When ordered Cd0.5Hg0.5O (P4/mmm, tetragonal) is calculated with WC, the D(E) averaged from about 0.2 eV below to about 0.2 eV above E_F is 0.181 states/eV per atom and the average v_F is 3.594 10⁵ m/s.